First-principles data

A gallium substitutional on zirconium (GaZr) in triclinic Hf1 O4 Zr1 in P-1 (atomically ordered alloy) was studied in DFT-r2SCAN, where its minimum Ga–O interatomic distance in charge state -2 equals 1.91 Å, its off-center distance of the Ga dopant, charge state -2 equals 0.28 Å, its minimum Ga–O interatomic distance in charge state -3 equals 2.09 Å and its off-center distance of the Ga dopant, charge state -3 equals 0.15 Å.